DFT results

GGA-PBEsol predicts that Co1 Mo1 Ni2 [Pmmm, No. 47] (using the MnCoNi2 cell parameters) has a density of states N(E) averaged over approximately E_F ± 0.4 eV of 1.245 states/eV per atom and a maximum local spin moment of 0.760 μB. PBE+D3(BJ) predicts that S8 Sn3 Ti1 [Pm, No. 6] (-0.8% isotropic strain within the (001) plane) (remark: doubtful) has a density of states N(E) averaged over approximately E_F ± 0.4 eV of 0.119 states/eV per atom. GGA-PBEsol predicts that Mo1 N2 Zr1 [C2/m, No. 12] (-1.6% isotropic strain within the (001) plane) (remark: doubtful: the average over energy may be far from the value at the Fermi level itself, and can even change the other way) has a density of states N(E) averaged over approximately E_F ± 0.4 eV of 0.392 states/eV per atom. r2SCAN meta-GGA gives Bi7 Pt4 Sb1 [R3, No. 146] a density of states N(E) averaged over approximately E_F ± 0.4 eV of 0.295 states/eV per atom. GGA-PBEsol predicts that Co5 Fe7 Ni2 [P2/m, No. 10] (ε_[001] = -2%, uniaxial) has a density of states N(E) averaged over approximately E_F ± 0.4 eV of 0.905 states/eV per atom, a spin polarization ratio near the Fermi energy of -63.70 %, a maximum local spin moment of 2.677 μB, an E(ε) − E(0) of 1.013 meV/atom and a tension-positive uniaxial stress of -1.448 GPa. r2SCAN meta-GGA predicts that B4 La1 Ru6 Th1 [P6/mmm, No. 191] has a density of states N(E) averaged over approximately E_F ± 0.4 eV of 0.643 states/eV per atom. GGA-PBEsol predicts that Fe14CoNi [Cmmm] (-1% biaxial strain in the (001) plane) has a density of states N(E) averaged over approximately E_F ± 0.4 eV of 0.950 states/eV per atom, a spin polarization ratio near the Fermi energy of 4.71 %, a maximum local spin moment of 2.376 μB and an average in-plane stress (σ_xx + σ_yy)/2 (tensile > 0) of -4.005 GPa. AM05 gives cobalt digermanide (CoGe2) [Cmce, No. 64] (+1% isotropic strain within the (001) plane) a density of states N(E) averaged over approximately E_F ± 0.4 eV of 0.427 states/eV per atom. SCAN gives Al8 Cu3 Ir1 [C222, No. 21] (+3% isotropic strain within the (001) plane) a density of states N(E) averaged over approximately E_F ± 0.4 eV of 0.400 states/eV per atom. GGA-PBEsol predicts that nickel monosulfide (NiS) [Fm-3m, No. 225] has a density of states N(E) averaged over approximately E_F ± 0.4 eV of 0.745 states/eV per atom and a maximum local spin moment of 0.000 μB. In experiments on NiS (NiAs type, P63/mmc), the ordered moment is 1.7 μB (for Ni, low-temperature phase, approximate). GGA-PBEsol gives KRuO4 [I41/a] (+3% biaxial strain in the (110) plane) (remark: doubtful: the average over energy may be far from the value at the Fermi level itself, and can even change the other way) a density of states N(E) averaged over approximately E_F ± 0.4 eV of 0.540 states/eV per atom and a spin polarization ratio near the Fermi energy of 55.77 %. r2SCAN meta-GGA predicts that TiW2NbCo8 [P3m1] has a density of states N(E) averaged over approximately E_F ± 0.4 eV of 1.107 states/eV per atom, a spin polarization ratio near the Fermi energy of -24.32 % and a maximum local spin moment of 1.711 μB. GGA-PBE gives ordered Mo0.5W0.5AlN2 [P3m1, No. 156] (+1.5% [0001] uniaxial strain, lateral dimensions fixed) a density of states N(E) averaged over approximately E_F ± 0.4 eV of 0.583 states/eV per atom. SCAN predicts that N7 Nb5 Ta1 Zr1 [Cm, No. 8] has a density of states N(E) averaged over approximately E_F ± 0.4 eV of 0.339 states/eV per atom. PW91 predicts that Mn1 Pd2 Sb1 [P4/mmm, No. 123] (treated as non-magnetic) (remark: doubtful) has a density of states N(E) averaged over approximately E_F ± 0.4 eV of 1.479 states/eV per atom. GGA-PBE gives Co1 Mn2 Ni1 [Pmmm, No. 47] (+1.2% isotropic strain within the (010) plane) (remark: doubtful: the average over energy may be far from the value at the Fermi level itself, and can even change the other way) a density of states N(E) averaged over approximately E_F ± 0.4 eV of 1.276 states/eV per atom and a spin polarization ratio near the Fermi energy of -7.86 %. r2SCAN meta-GGA predicts that Ge1 Sb7 Zr4 [Pm, No. 6] (+1.6% isotropic strain within the (001) plane) has a density of states N(E) averaged over approximately E_F ± 0.4 eV of 0.291 states/eV per atom, an E(ε) − E(0) of 7.127 meV/atom and an average in-plane stress (σ_xx + σ_yy)/2 (tensile > 0) of 2.948 GPa. GGA-PBE gives Al2 C4 Nb3 Ti3 [P-3m1, No. 164] (+1.5% isotropic strain within the (10-10) plane) a density of states N(E) averaged over approximately E_F ± 0.4 eV of 0.329 states/eV per atom, an E(ε) − E(0) of 6.403 meV/atom and an average in-plane stress (σ_xx + σ_yy)/2 (tensile > 0) of 5.527 GPa. PBE+D3 predicts that C5 Ge1 Sn6 [P3m1, No. 156] (under 4 GPa) has a density of states N(E) averaged over approximately E_F ± 0.4 eV of 0.158 states/eV per atom. GGA-PBE predicts that MoO2 [I4/m] has a density of states N(E) averaged over approximately E_F ± 0.4 eV of 0.439 states/eV per atom, a spin polarization ratio near the Fermi energy of 68.98 %, a maximum local spin moment of 1.797 μB and an energy relative to the rutile phase of 96.39 meV/atom. r2SCAN meta-GGA predicts that S8 Ti5 [C2/m, No. 12] (-1.2% isotropic strain within the (001) plane) has a density of states N(E) averaged over approximately E_F ± 0.4 eV of 0.515 states/eV per atom, an E(ε) − E(0) of 3.109 meV/atom and an average in-plane stress (σ_xx + σ_yy)/2 (tensile > 0) of -2.048 GPa. GGA-PBE predicts that Co4 Ir1 Si10 [C2/m, No. 12] has a density of states N(E) averaged over approximately E_F ± 0.4 eV of 0.360 states/eV per atom. GGA-PBE gives ordered PdTe0.5Se1.5 [P2_1, No. 4] (ε_[001] = -0.5%, uniaxial) a density of states N(E) averaged over approximately E_F ± 0.4 eV of 0.564 states/eV per atom. GGA-PBE gives Al2 Co1 Ru1 [I4_1/amd, No. 141] a density of states N(E) averaged over approximately E_F ± 0.4 eV of 0.539 states/eV per atom.